First-principles data

Ta2Ti2CN [Imm2] was studied in PET-OMat-S (machine-learned potential), where its heat of formation equals -0.8 eV atom⁻¹.